Calculated properties

Crystal & Space group & System & Theory & Specific surface energy [J m⁻²] \\
\hline
(100) Pd$_{8}$Cu$_{3}$ surface & C2/m & film thickness 8.3 Å & MEAM (force field) & 1.74 \\